Calculated properties

Ba2SrSn2O7 in I4/mmm by rigid-ion Morse (force field) => shear modulus (VRH average) 59.05 GPa, VRH-averaged elastic modulus E 151.8 GPa, C11 223.2 GPa, C12 72.31 GPa, C13 65.21 GPa, C33 207.5 GPa
Co<sub>2</sub>NiCu<sub>2</sub> in C2/m, monoclinic by PET-OMat-S (machine-learned potential) => shear modulus (VRH average) 73.19 GPa, VRH-averaged elastic modulus E 192.0 GPa, VRH Poisson's ratio 0.311, polycrystalline longitudinal sound velocity 5.454 km/s, speed of sound (shear waves, polycrystal) 2.854 km/s, θ<sub>D</sub> from elastic constants 424.5 K